DFT results

AcH₂F₆ [C2/m, No. 12] was studied in r2SCAN, where its average volume of actinium atoms by Bader partitioning equals 20.8 Å3, its average volume of hydrogen atoms by Bader partitioning equals 0.8 Å3 and its average volume of fluorine atoms by Bader partitioning equals 15.2 Å3.
BaSrPtAl [R3m, No. 160] was studied in r2SCAN+rVV10, where its average volume of barium atoms by Bader partitioning equals 42.3 Å3, its average volume of strontium atoms by Bader partitioning equals 37.7 Å3, its average volume of platinum atoms by Bader partitioning equals 42.2 Å3 and its average volume of aluminum atoms by Bader partitioning equals 17.5 Å3.
Rb₂NpI₄Cl₂ [C2/m, No. 12] was studied in r2SCAN+U, where its average volume of rubidium atoms by Bader partitioning equals 32.1 Å3, its average volume of neptunium atoms by Bader partitioning equals 20.2 Å3, its average volume of iodine atoms by Bader partitioning equals 53.1 Å3 and its average volume of chlorine atoms by Bader partitioning equals 35.7 Å3.
SrIr₂Si₂ [Fddd, No. 70] was studied in r2SCAN, where its average volume of strontium atoms by Bader partitioning equals 18.0 Å3, its average volume of iridium atoms by Bader partitioning equals 26.5 Å3 and its average volume of silicon atoms by Bader partitioning equals 12.7 Å3.
Fe₁₃Ge₃ [Pm3̄m, No. 221] was studied in r2SCAN, where its average volume of iron atoms by Bader partitioning equals 11.4 Å3 and its average volume of germanium atoms by Bader partitioning equals 14.8 Å3.
Na₉AcSi₄S₁₂ [C2, No. 5] was studied in r2SCAN, where its average volume of sodium atoms by Bader partitioning equals 9.6 Å3, its average volume of actinium atoms by Bader partitioning equals 25.1 Å3, its average volume of silicon atoms by Bader partitioning equals 8.9 Å3 and its average volume of sulfur atoms by Bader partitioning equals 36.1 Å3.
Zr₅Al₃ [P6₃/mcm, No. 193] was studied in r2SCAN, where its average volume of zirconium atoms by Bader partitioning equals 18.9 Å3 and its average volume of aluminum atoms by Bader partitioning equals 24.1 Å3.
Ba(AsF₆)F [P1̄, No. 2] was studied in r2SCAN, where its average volume of barium atoms by Bader partitioning equals 24.2 Å3, its average volume of arsenic atoms by Bader partitioning equals 5.0 Å3 and its average volume of fluorine atoms by Bader partitioning equals 13.9 Å3.
Within r2SCAN+U, Na2InPuBr6 [R3] is found to have an average volume of sodium atoms by Bader partitioning of 10.0 Å3, an average volume of indium atoms by Bader partitioning of 32.6 Å3, an average volume of plutonium atoms by Bader partitioning of 22.0 Å3 and an average volume of bromine atoms by Bader partitioning of 43.3 Å3.
Ca₄Ti₃SnSi₄O₂₀ [P1̄, No. 2] was studied in r2SCAN, where its average volume of calcium atoms by Bader partitioning equals 12.0 Å3, its average volume of titanium atoms by Bader partitioning equals 6.8 Å3, its average volume of tin atoms by Bader partitioning equals 9.4 Å3, its average volume of silicon atoms by Bader partitioning equals 2.8 Å3 and its average volume of oxygen atoms by Bader partitioning equals 14.3 Å3.
ZrAg₃In [Cmcm, No. 63] was studied in r2SCAN, where its average volume of zirconium atoms by Bader partitioning equals 15.5 Å3, its average volume of silver atoms by Bader partitioning equals 19.8 Å3 and its average volume of indium atoms by Bader partitioning equals 20.2 Å3.
K₂InCl₅·H₂O [Pnma, No. 62] was studied in r2SCAN, where its average volume of potassium atoms by Bader partitioning equals 22.7 Å3, its average volume of indium atoms by Bader partitioning equals 13.0 Å3, its average volume of oxygen atoms by Bader partitioning equals 17.9 Å3, its average volume of hydrogen atoms by Bader partitioning equals 2.0 Å3 and its average volume of chlorine atoms by Bader partitioning equals 34.3 Å3.